Boltzmann equation in the hybrid HSE06 gives tetragonal ZrSiO4 (I4_1/amd) (temperature: 300) a mean phonon thermal conductivity at 300 K from Boltzmann transport with the HSE06 hybrid functional of 20.84 W m⁻¹ K⁻¹, a lattice thermal conductivity along the least conductive direction at 300 K (BTE, HSE06) of 19.43 W m⁻¹ K⁻¹, a κ_ph anisotropy ratio (max/min, 300 K, HSE06-BTE) of 1.22, an avg. phonon linewidth/frequency (300 K, BTE, HSE06) of 0.90 % and an off-diagonal share of the lattice thermal conductivity at 300 K in an HSE06 BTE calculation of 2.00 %. Measurements on it find a thermal conductivity of 0.05 W/(cm K), or 5 W/(m K) (zircon, ceramic).

Boltzmann equation in the hybrid HSE06 predicts that monoclinic Ag2CdSnSe3S (Pc) (temperature: 300) has a mean phonon thermal conductivity at 300 K from Boltzmann transport with the HSE06 hybrid functional of 0.85 W m⁻¹ K⁻¹, a lattice thermal conductivity along the least conductive direction at 300 K (BTE, HSE06) of 0.80 W m⁻¹ K⁻¹, a κ_ph anisotropy ratio (max/min, 300 K, HSE06-BTE) of 1.15, an avg. phonon linewidth/frequency (300 K, BTE, HSE06) of 6.17 % and an off-diagonal share of the lattice thermal conductivity at 300 K in an HSE06 BTE calculation of 13.30 %.

Boltzmann equation in the hybrid HSE06 predicts that monoclinic PbZrO4 (P2/c) (temperature: 300) has a mean phonon thermal conductivity at 300 K from Boltzmann transport with the HSE06 hybrid functional of 9.78 W m⁻¹ K⁻¹, a lattice thermal conductivity along the least conductive direction at 300 K (BTE, HSE06) of 7.56 W m⁻¹ K⁻¹, a κ_ph anisotropy ratio (max/min, 300 K, HSE06-BTE) of 1.53, an avg. phonon linewidth/frequency (300 K, BTE, HSE06) of 1.72 % and an off-diagonal share of the lattice thermal conductivity at 300 K in an HSE06 BTE calculation of 3.86 %.

Boltzmann equation in the hybrid HSE06 predicts that tetragonal YVO4 (I4_1/amd) (temperature: 300) has a mean phonon thermal conductivity at 300 K from Boltzmann transport with the HSE06 hybrid functional of 8.93 W m⁻¹ K⁻¹, a lattice thermal conductivity along the least conductive direction at 300 K (BTE, HSE06) of 7.70 W m⁻¹ K⁻¹, a κ_ph anisotropy ratio (max/min, 300 K, HSE06-BTE) of 1.48, an avg. phonon linewidth/frequency (300 K, BTE, HSE06) of 1.87 % and an off-diagonal share of the lattice thermal conductivity at 300 K in an HSE06 BTE calculation of 5.45 %. In the lab, YVO4 (I41/amd) shows a thermal conductivity of 9.6 W/(m K) (zircon, single crystal, along a, 300 K, undoped).

Boltzmann equation in the hybrid HSE06 gives tetragonal LaBi2O4I (P4/mmm) (temperature: 300) a mean phonon thermal conductivity at 300 K from Boltzmann transport with the HSE06 hybrid functional of 4.14 W m⁻¹ K⁻¹, a lattice thermal conductivity along the least conductive direction at 300 K (BTE, HSE06) of 1.04 W m⁻¹ K⁻¹, a κ_ph anisotropy ratio (max/min, 300 K, HSE06-BTE) of 5.46, an avg. phonon linewidth/frequency (300 K, BTE, HSE06) of 3.90 % and an off-diagonal share of the lattice thermal conductivity at 300 K in an HSE06 BTE calculation of 5.36 %.

Boltzmann equation in the hybrid HSE06 predicts that Ruddlesden–Popper Sr3Sn2O7 (Cmc2_1) (temperature: 300) has a mean phonon thermal conductivity at 300 K from Boltzmann transport with the HSE06 hybrid functional of 2.76 W m⁻¹ K⁻¹, a lattice thermal conductivity along the least conductive direction at 300 K (BTE, HSE06) of 2.41 W m⁻¹ K⁻¹, a κ_ph anisotropy ratio (max/min, 300 K, HSE06-BTE) of 1.28, an avg. phonon linewidth/frequency (300 K, BTE, HSE06) of 3.54 % and an off-diagonal share of the lattice thermal conductivity at 300 K in an HSE06 BTE calculation of 20.36 %.

Boltzmann equation in the hybrid HSE06 predicts that ilmenite-type MgTiO3 (temperature: 300) has a mean phonon thermal conductivity at 300 K from Boltzmann transport with the HSE06 hybrid functional of 11.13 W m⁻¹ K⁻¹, a lattice thermal conductivity along the least conductive direction at 300 K (BTE, HSE06) of 10.47 W m⁻¹ K⁻¹, a κ_ph anisotropy ratio (max/min, 300 K, HSE06-BTE) of 1.09, an avg. phonon linewidth/frequency (300 K, BTE, HSE06) of 1.92 % and an off-diagonal share of the lattice thermal conductivity at 300 K in an HSE06 BTE calculation of 5.22 %. Experiment gives it a thermal conductivity of 7.53 W/(m K) (commercial dielectric ceramic grade).

Boltzmann equation in the hybrid HSE06 predicts that GaAlAsP (R3m) (temperature: 300, grain: 20) has a mean phonon thermal conductivity at 300 K from Boltzmann transport with the HSE06 hybrid functional of 48.23 W m⁻¹ K⁻¹, a lattice thermal conductivity along the least conductive direction at 300 K (BTE, HSE06) of 40.05 W m⁻¹ K⁻¹, a κ_ph anisotropy ratio (max/min, 300 K, HSE06-BTE) of 1.31, an avg. phonon linewidth/frequency (300 K, BTE, HSE06) of 0.37 %, an off-diagonal share of the lattice thermal conductivity at 300 K in an HSE06 BTE calculation of 0.20 % and a κ_l,avg (HSE06, T = 300 K, grain size 20 nm) of 7.95 W m⁻¹ K⁻¹.

Boltzmann equation in the hybrid HSE06 predicts that orthorhombic Cd3SeS2 (Imm2) (temperature: 300, grain: 20) has a mean phonon thermal conductivity at 300 K from Boltzmann transport with the HSE06 hybrid functional of 11.07 W m⁻¹ K⁻¹, a lattice thermal conductivity along the least conductive direction at 300 K (BTE, HSE06) of 10.67 W m⁻¹ K⁻¹, a κ_ph anisotropy ratio (max/min, 300 K, HSE06-BTE) of 1.06, an avg. phonon linewidth/frequency (300 K, BTE, HSE06) of 1.75 %, an off-diagonal share of the lattice thermal conductivity at 300 K in an HSE06 BTE calculation of 0.88 % and a κ_l,avg (HSE06, T = 300 K, grain size 20 nm) of 1.85 W m⁻¹ K⁻¹.

Boltzmann equation in the hybrid HSE06 predicts that hexagonal YInO3 (P6_3cm) (temperature: 300) has a mean phonon thermal conductivity at 300 K from Boltzmann transport with the HSE06 hybrid functional of 11.53 W m⁻¹ K⁻¹, a lattice thermal conductivity along the least conductive direction at 300 K (BTE, HSE06) of 11.21 W m⁻¹ K⁻¹, a κ_ph anisotropy ratio (max/min, 300 K, HSE06-BTE) of 1.09, an avg. phonon linewidth/frequency (300 K, BTE, HSE06) of 1.96 % and an off-diagonal share of the lattice thermal conductivity at 300 K in an HSE06 BTE calculation of 5.05 %.

Boltzmann equation in the hybrid HSE06 gives tetragonal Ga2Te5 (I4/m) (temperature: 300) a mean phonon thermal conductivity at 300 K from Boltzmann transport with the HSE06 hybrid functional of 2.21 W m⁻¹ K⁻¹, a lattice thermal conductivity along the least conductive direction at 300 K (BTE, HSE06) of 1.72 W m⁻¹ K⁻¹, a κ_ph anisotropy ratio (max/min, 300 K, HSE06-BTE) of 1.87, an avg. phonon linewidth/frequency (300 K, BTE, HSE06) of 1.78 % and an off-diagonal share of the lattice thermal conductivity at 300 K in an HSE06 BTE calculation of 2.95 %.

Boltzmann equation in the hybrid HSE06 predicts that triclinic CaTa4VO12 (P1) (temperature: 300) (remark: without scattering by spins) has a mean phonon thermal conductivity at 300 K from Boltzmann transport with the HSE06 hybrid functional of 3.56 W m⁻¹ K⁻¹, a lattice thermal conductivity along the least conductive direction at 300 K (BTE, HSE06) of 2.79 W m⁻¹ K⁻¹ and a κ_ph anisotropy ratio (max/min, 300 K, HSE06-BTE) of 1.52.

Boltzmann equation in the hybrid HSE06 gives MgZnTi2O6 (R3) (temperature: 300) a mean phonon thermal conductivity at 300 K from Boltzmann transport with the HSE06 hybrid functional of 5.87 W m⁻¹ K⁻¹, a lattice thermal conductivity along the least conductive direction at 300 K (BTE, HSE06) of 5.29 W m⁻¹ K⁻¹, a κ_ph anisotropy ratio (max/min, 300 K, HSE06-BTE) of 1.17, an avg. phonon linewidth/frequency (300 K, BTE, HSE06) of 2.83 % and an off-diagonal share of the lattice thermal conductivity at 300 K in an HSE06 BTE calculation of 9.93 %.

Boltzmann equation in the hybrid HSE06 predicts that grossite (CaAl4O7) (temperature: 300) has a mean phonon thermal conductivity at 300 K from Boltzmann transport with the HSE06 hybrid functional of 9.79 W m⁻¹ K⁻¹, a lattice thermal conductivity along the least conductive direction at 300 K (BTE, HSE06) of 8.21 W m⁻¹ K⁻¹, a κ_ph anisotropy ratio (max/min, 300 K, HSE06-BTE) of 1.49, an avg. phonon linewidth/frequency (300 K, BTE, HSE06) of 1.19 % and an off-diagonal share of the lattice thermal conductivity at 300 K in an HSE06 BTE calculation of 7.15 %.

Boltzmann equation in the hybrid HSE06 gives monoclinic Cu2HgSnTe2Se2 (C2) (temperature: 300) (remark: k-mesh untested) a mean phonon thermal conductivity at 300 K from Boltzmann transport with the HSE06 hybrid functional of 2.06 W m⁻¹ K⁻¹, a lattice thermal conductivity along the least conductive direction at 300 K (BTE, HSE06) of 1.63 W m⁻¹ K⁻¹ and a κ_ph anisotropy ratio (max/min, 300 K, HSE06-BTE) of 1.42.

Boltzmann equation in the hybrid HSE06 gives rhombohedral TlGe3SbTe5 (R3m) (temperature: 300) a mean phonon thermal conductivity at 300 K from Boltzmann transport with the HSE06 hybrid functional of 0.74 W m⁻¹ K⁻¹, a lattice thermal conductivity along the least conductive direction at 300 K (BTE, HSE06) of 0.38 W m⁻¹ K⁻¹, a κ_ph anisotropy ratio (max/min, 300 K, HSE06-BTE) of 2.40, an avg. phonon linewidth/frequency (300 K, BTE, HSE06) of 4.87 % and an off-diagonal share of the lattice thermal conductivity at 300 K in an HSE06 BTE calculation of 31.10 %.

Boltzmann equation in the hybrid HSE06 predicts that monoclinic RhAs2 (P2_1/c) (temperature: 300) has a mean phonon thermal conductivity at 300 K from Boltzmann transport with the HSE06 hybrid functional of 33.42 W m⁻¹ K⁻¹, a lattice thermal conductivity along the least conductive direction at 300 K (BTE, HSE06) of 28.96 W m⁻¹ K⁻¹, a κ_ph anisotropy ratio (max/min, 300 K, HSE06-BTE) of 1.24, an avg. phonon linewidth/frequency (300 K, BTE, HSE06) of 0.20 % and an off-diagonal share of the lattice thermal conductivity at 300 K in an HSE06 BTE calculation of 0.28 %.

Boltzmann equation in the hybrid HSE06 gives monoclinic MgHg2Te3 (Cc) (temperature: 300) a mean phonon thermal conductivity at 300 K from Boltzmann transport with the HSE06 hybrid functional of 0.956 W m⁻¹ K⁻¹ and an avg. phonon linewidth/frequency (300 K, BTE, HSE06) of 4.96 %.

Boltzmann equation in the hybrid HSE06+D3 predicts that Mg2In2S5 (P-3m1) (temperature: 300) has a mean phonon thermal conductivity at 300 K from Boltzmann transport with the HSE06 hybrid functional of 6.87 W m⁻¹ K⁻¹, a lattice thermal conductivity along the least conductive direction at 300 K (BTE, HSE06) of 1.84 W m⁻¹ K⁻¹, a κ_ph anisotropy ratio (max/min, 300 K, HSE06-BTE) of 5.10, an avg. phonon linewidth/frequency (300 K, BTE, HSE06) of 2.14 % and an off-diagonal share of the lattice thermal conductivity at 300 K in an HSE06 BTE calculation of 2.66 %.

Boltzmann equation in the hybrid HSE06 predicts that RbInO2 (R-3m) (temperature: 300) has a mean phonon thermal conductivity at 300 K from Boltzmann transport with the HSE06 hybrid functional of 7.51 W m⁻¹ K⁻¹, a lattice thermal conductivity along the least conductive direction at 300 K (BTE, HSE06) of 5.35 W m⁻¹ K⁻¹, a κ_ph anisotropy ratio (max/min, 300 K, HSE06-BTE) of 1.60, an avg. phonon linewidth/frequency (300 K, BTE, HSE06) of 2.38 % and an off-diagonal share of the lattice thermal conductivity at 300 K in an HSE06 BTE calculation of 2.40 %.

Boltzmann equation in the hybrid HSE06 gives Cu2GeO3 (Cmc21) (temperature: 300) (remark: relaxed again to a b axis 7% longer than its try's) a mean phonon thermal conductivity at 300 K from Boltzmann transport with the HSE06 hybrid functional of 2.46 W m⁻¹ K⁻¹, a lattice thermal conductivity along the least conductive direction at 300 K (BTE, HSE06) of 1.83 W m⁻¹ K⁻¹, a κ_ph anisotropy ratio (max/min, 300 K, HSE06-BTE) of 1.78, an avg. phonon linewidth/frequency (300 K, BTE, HSE06) of 3.74 % and an off-diagonal share of the lattice thermal conductivity at 300 K in an HSE06 BTE calculation of 12.55 %.

Boltzmann equation in the hybrid HSE06+D3 gives monoclinic SrPbO2 (P2_1/m) (temperature: 300) a mean phonon thermal conductivity at 300 K from Boltzmann transport with the HSE06 hybrid functional of 4.54 W m⁻¹ K⁻¹, a lattice thermal conductivity along the least conductive direction at 300 K (BTE, HSE06) of 1.42 W m⁻¹ K⁻¹, a κ_ph anisotropy ratio (max/min, 300 K, HSE06-BTE) of 5.76, an avg. phonon linewidth/frequency (300 K, BTE, HSE06) of 3.08 % and an off-diagonal share of the lattice thermal conductivity at 300 K in an HSE06 BTE calculation of 3.97 %.

Boltzmann equation in the hybrid HSE06 gives Bi2SiO5 (Cmc21) (temperature: 300) a mean phonon thermal conductivity at 300 K from Boltzmann transport with the HSE06 hybrid functional of 1.88 W m⁻¹ K⁻¹, a lattice thermal conductivity along the least conductive direction at 300 K (BTE, HSE06) of 1.03 W m⁻¹ K⁻¹, a κ_ph anisotropy ratio (max/min, 300 K, HSE06-BTE) of 3.00, an avg. phonon linewidth/frequency (300 K, BTE, HSE06) of 4.49 % and an off-diagonal share of the lattice thermal conductivity at 300 K in an HSE06 BTE calculation of 24.88 %.

Boltzmann equation in the hybrid HSE06 predicts that rhombohedral Gd3YO6 (R-3) (temperature: 300) (remark: without scattering by spins) has a mean phonon thermal conductivity at 300 K from Boltzmann transport with the HSE06 hybrid functional of 9.58 W m⁻¹ K⁻¹, a lattice thermal conductivity along the least conductive direction at 300 K (BTE, HSE06) of 9.02 W m⁻¹ K⁻¹ and a κ_ph anisotropy ratio (max/min, 300 K, HSE06-BTE) of 1.09.

Boltzmann equation in the hybrid HSE06 predicts that Sc2MoO6 (P321) (temperature: 300) has a mean phonon thermal conductivity at 300 K from Boltzmann transport with the HSE06 hybrid functional of 2.70 W m⁻¹ K⁻¹, a smallest eigenvalue of the HSE06 κ_l tensor at 300 K of 2.54 W m⁻¹ K⁻¹, a κ_ph anisotropy ratio (max/min, 300 K, HSE06-BTE) of 1.09, an avg. phonon linewidth/frequency (300 K, BTE, HSE06) of 4.51 % and an off-diagonal share of the lattice thermal conductivity at 300 K in an HSE06 BTE calculation of 29.92 %.

Boltzmann equation in the hybrid HSE06 gives wurtsalt ZnZrN2 (temperature: 300) a mean phonon thermal conductivity at 300 K from Boltzmann transport with the HSE06 hybrid functional of 9.25 W m⁻¹ K⁻¹, a lattice thermal conductivity along the least conductive direction at 300 K (BTE, HSE06) of 8.90 W m⁻¹ K⁻¹, a κ_ph anisotropy ratio (max/min, 300 K, HSE06-BTE) of 1.06, an avg. phonon linewidth/frequency (300 K, BTE, HSE06) of 2.99 % and an off-diagonal share of the lattice thermal conductivity at 300 K in an HSE06 BTE calculation of 2.48 %.

Boltzmann equation in the hybrid HSE06 gives tetragonal CsAcNb2O7 (P4/mmm) (temperature: 300) a mean phonon thermal conductivity at 300 K from Boltzmann transport with the HSE06 hybrid functional of 2.86 W m⁻¹ K⁻¹, a lattice thermal conductivity along the least conductive direction at 300 K (BTE, HSE06) of 0.83 W m⁻¹ K⁻¹, a κ_ph anisotropy ratio (max/min, 300 K, HSE06-BTE) of 4.67, an avg. phonon linewidth/frequency (300 K, BTE, HSE06) of 4.55 % and an off-diagonal share of the lattice thermal conductivity at 300 K in an HSE06 BTE calculation of 13.48 %.

Boltzmann equation in the hybrid HSE06 predicts that tetragonal CuZn2GaTe4 (I-42m) (temperature: 300) has a mean phonon thermal conductivity at 300 K from Boltzmann transport with the HSE06 hybrid functional of 10.62 W m⁻¹ K⁻¹, a lattice thermal conductivity along the least conductive direction at 300 K (BTE, HSE06) of 10.44 W m⁻¹ K⁻¹, a κ_ph anisotropy ratio (max/min, 300 K, HSE06-BTE) of 1.05, an avg. phonon linewidth/frequency (300 K, BTE, HSE06) of 1.10 % and an off-diagonal share of the lattice thermal conductivity at 300 K in an HSE06 BTE calculation of 1.00 %.

Boltzmann equation in the hybrid HSE06 gives cubic BaSrNiWO6 (F-43m) (temperature: 300) (remark: without scattering by spins) a mean phonon thermal conductivity at 300 K from Boltzmann transport with the HSE06 hybrid functional of 2.29 W m⁻¹ K⁻¹, a lattice thermal conductivity along the least conductive direction at 300 K (BTE, HSE06) of 2.29 W m⁻¹ K⁻¹ and a κ_ph anisotropy ratio (max/min, 300 K, HSE06-BTE) of 1.00.

Boltzmann equation in the hybrid HSE06 predicts that monoclinic LiAsO3 (C2/c) (temperature: 300) (remark: relaxed again to a volume 8% larger than its try's) has a mean phonon thermal conductivity at 300 K from Boltzmann transport with the HSE06 hybrid functional of 4.41 W m⁻¹ K⁻¹, a lattice thermal conductivity along the least conductive direction at 300 K (BTE, HSE06) of 3.28 W m⁻¹ K⁻¹, a κ_ph anisotropy ratio (max/min, 300 K, HSE06-BTE) of 1.97, an avg. phonon linewidth/frequency (300 K, BTE, HSE06) of 2.77 % and an off-diagonal share of the lattice thermal conductivity at 300 K in an HSE06 BTE calculation of 11.78 %.

Boltzmann equation in the hybrid HSE06 predicts that cubic AlSb (temperature: 300) has a mean phonon thermal conductivity at 300 K from Boltzmann transport with the HSE06 hybrid functional of 60.57 W m⁻¹ K⁻¹, a lattice thermal conductivity along the least conductive direction at 300 K (BTE, HSE06) of 60.57 W m⁻¹ K⁻¹, a κ_ph anisotropy ratio (max/min, 300 K, HSE06-BTE) of 1.00, an avg. phonon linewidth/frequency (300 K, BTE, HSE06) of 0.16 % and an off-diagonal share of the lattice thermal conductivity at 300 K in an HSE06 BTE calculation of 0.40 %. Experiment gives it a thermal conductivity of 60 W/(m K) (298 K, undoped).

Boltzmann equation in the hybrid HSE06 predicts that tetragonal Sc7In3N2 (I4/mmm) (temperature: 300) (remark: without scattering by electrons; metallic, and in good metals electrons carry most of the heat; the lattice part leaves out scattering by electrons, so may be too high) has a mean phonon thermal conductivity at 300 K from Boltzmann transport with the HSE06 hybrid functional of 9.02 W m⁻¹ K⁻¹, a lattice thermal conductivity along the least conductive direction at 300 K (BTE, HSE06) of 2.95 W m⁻¹ K⁻¹ and a κ_ph anisotropy ratio (max/min, 300 K, HSE06-BTE) of 4.08.